First-principles data

compound & symmetry & case & functional & calculated band gap [eV] \\
\hline
RhPd5 & P4/mmm & -3% biaxial strain in the (100) plane, other dimensions held & r2SCAN meta-GGA & 0.00 \\